Crystal & Space group & Functional & ħω_p [eV] & Fermi velocity v_F (rms) [×10⁵ m/s] & ρ·λ [×10⁻¹⁶ Ω m²] & Minimum plasma energy ħω_p [eV] & ω_p,max [eV] & ρλ product along the best axis [×10⁻¹⁶ Ω m²] \\
\hline
Bi2CuSnSe5 & Cmc2_1, #36 & r2SCAN+rVV10 & 1.83 & 3.43 & 52.5 & 1.67 & 1.96 & 47.9 \\